1. FeCo3Al2 (space group P4/mmm), Ni substituting for Co (8-fold site), 1 in 12: HSEsol (remark: doubtful: the cells may be in different spin or electronic states, so their differences needn't come from the stated change) DOS near E_F (about ±0.4 eV) 0.230 states/eV per atom, spin polarization ratio near the Fermi energy 16.93 %, net spin magnetisation per cell 24.16 Bohr magnetons